Computed values

Q: What does HSE06//r2SCAN+rVV10 give for the removal of one surface atom as ZnCl2(g) on initially clean amorphous InGaZnO₄ with 6.0 O atoms per nm² each replaced by 2 Cl (surface unit cell of 1.16 nm²) (remark: not checked against measurements; a rebuilt layer, which a real surface needn't reach; an upper bound; one patch of a glass that a learned potential made)?
A: The removal energy (at the easiest site found, with any ligands taken from the surface) is 1.63 eV.

Q: What does HSE06//r2SCAN+rVV10 give for the removal of one surface atom as GeF2(g) on Ge(100)-(2×1):H (one H on each dimer atom) after adsorbing 2.3 HF per nm² (surface unit cell of 1.28 nm²) (remark: not checked against measurements; a rebuilt layer, which a real surface needn't reach; an upper bound)?
A: The removal energy (at the easiest site found, with any ligands taken from the surface) is 1.06 eV.

Task: estimate the RPBE//r2SCAN+rVV10 result for the removal of one surface atom as SiF4(g) on rearranged F-containing amorphous SiO₂ after adsorption of 4.1 HF/nm² (surface unit cell of 1.45 nm²) (remark: not checked against measurements; a rebuilt layer, which a real surface needn't reach; an upper bound; one patch of a glass that a learned potential made).
Answer: removal energy (at the easiest site found, with any ligands taken from the surface) 1.19 eV

Q: What does rev-vdW-DF2//r2SCAN+rVV10 give for the removal of one surface atom as NH3(g) on HF-modified GaN(0001) (1.0 HF adsorbed per nm², top Ga initially 75% OH-capped and 25% H₂O-capped) (surface unit cell of 1.05 nm²) (remark: not checked against measurements; a rebuilt layer, which a real surface needn't reach; an upper bound; the polar slab has an unscreened field; the starting surface has a lower form)?
A: The removal energy (at the easiest site found, with any ligands taken from the surface) is 1.12 eV.

Task: estimate the rev-vdW-DF2//r2SCAN+rVV10 result for the removal of one surface atom as ZrCl4(g) on initially bare ZrN(100), after adsorbing 9.5 Cl per nm² (0.84 nm² cell) (remark: not checked against measurements; an upper bound).
Answer: removal energy (at the easiest site found, with any ligands taken from the surface) 3.67 eV

Q: What does HSE06//r2SCAN+rVV10 give for the removal of one surface atom as TiF4(g) on surface obtained by adsorbing 3.1 HF per nm² on the bare (001) face of anatase TiO₂ (surface unit cell of 1.28 nm²) (remark: not checked against measurements; a rebuilt layer, which a real surface needn't reach; an upper bound; the starting surface has a lower form)?
A: The removal energy (at the easiest site found, with any ligands taken from the surface) is 5.63 eV.

Q: What does HSE06//r2SCAN+rVV10 give for the removal of one surface atom as GaH3(g) on initially bare GaAs(110), after adsorbing 3.0 H per nm² (1.35 nm² cell) (remark: not checked against measurements; an upper bound)?
A: The removal energy (at the easiest site found, with any ligands taken from the surface) is 3.85 eV.

Q: What does rev-vdW-DF2//r2SCAN+rVV10 give for the removal of one surface atom as IrF6(g) on iridium (100) surface, bare before adsorption, with 20.4 × 10¹⁴ F atoms/cm² adsorbed (surface unit cell of 1.18 nm²) (remark: not checked against measurements; a rebuilt layer, which a real surface needn't reach; an upper bound)?
A: The removal energy (at the easiest site found, with any ligands taken from the surface) is 0.52 eV.